Q: What does PW91 give for Sr2ZrHfO6 [P4/mbm] (remark: doubtful: it includes the strain energy of another functional's geometry)?
A: The energy relative to the I4/m order is -0.034 meV/atom.

Q: What does RPBE give for ordered SrHf$_{0.5}$Ti$_{0.5}$O$_{3}$ [P4/mbm] (remark: doubtful: it includes the strain energy of another functional's geometry)?
A: The energy relative to the I4/m order is 0.317 meV/atom.